According to PBE, Ti2Ta2NbNi5 [P4/mmm] has a density of states within about 0.2 eV of the Fermi level of 1.034 states/eV per atom. At the MACE-MPA-0+D3(BJ) (machine-learned potential) level, ScAgOSe [I41md] (remark: without LO-TO splitting) shows a highest zone-center phonon frequency of 537 cm-1. According to rSCAN, Ta2VNb3C6 [C2/m] (+2.25% (100) biaxial strain) has a theoretical band gap of 0.00 eV. According to LDA, a 2D sheet of HfTaTe4 has a density of states within about 0.2 eV of the Fermi level of 0.505 states/eV per atom. According to PET-MAD-S 1.6 (machine-learned potential), rock-salt GeSe [Fm-3m] has a longitudinal speed of sound in a polycrystal of 4.377 km/s, a transverse speed of sound in a polycrystal of 2.572 km/s and an elastic Debye temperature of 301.1 K. At the PET-OMAD-S (machine-learned potential) level, ZrNb2CN2 [P3m1] shows an elastic constant C44 of 171.6 GPa, a Poisson's ratio (Hill average) of 0.287, a longitudinal speed of sound in a polycrystal of 7.478 km/s, a transverse speed of sound in a polycrystal of 4.085 km/s and an elastic Debye temperature of 607.2 K. At the PBE level, Cd2SeTe [R3m] (-1.5% (0001) biaxial strain) shows an energy relative to the unstrained cell of 3.740 meV/atom and a mean in-plane stress, positive in tension of -1.096 GPa. According to MACE-MPA-0 (machine-learned potential), RuCo6Ni [Pm] (under uniaxial strain of -2.25% in the [001] direction) has a volume of 11.3 Å³/atom.